Simulation summary

Crystal  Case  Method  Remark  Result
N_i near the a-Al₂O₃/a-InGaZnO₄ interface  1.1 Å into the amorphous InGaZnO4 from interface 1, bonded to 1 Ga + 2 O at charge +3, bonded to 1 Al + 1 Ga + 1 O + 1 Zn at charge -1  HSE06 hybrid DFT  one site in one model; the glass itself may hold the carrier; a lower electronic state wasn't relaxed; this method missed its lab check  +1/0 CTL referenced to the VBM of amorphous InGaZnO₄ 2.31 eV; separation between the amorphous InGaZnO₄ conduction-band edge and the +1/0 trap level, EC − Et 0.32 eV; +1/0 CTL referenced to the VBM of amorphous Al₂O₃ 1.91 eV; separation between the amorphous Al₂O₃ conduction-band edge and the +1/0 trap level, EC − Et 3.53 eV
Ga_Si near the a-SiO₂/a-InGaZnO₄ interface (model 2)  within a-SiO₂, 2.8 Å beyond interface 1, first shell of 4 O  HSE06 hybrid DFT  one site in one model; involves a charge at which the stack's own anions bond to each other; this method missed its lab check  +1/-1 CTL referenced to the VBM of amorphous InGaZnO₄ 0.72 eV; separation between the amorphous InGaZnO₄ conduction-band edge and the +1/-1 trap level, EC − Et 1.90 eV; +1/-1 CTL referenced to the VBM of amorphous SiO₂ 2.04 eV; separation between the amorphous SiO₂ conduction-band edge and the +1/-1 trap level, EC − Et 5.43 eV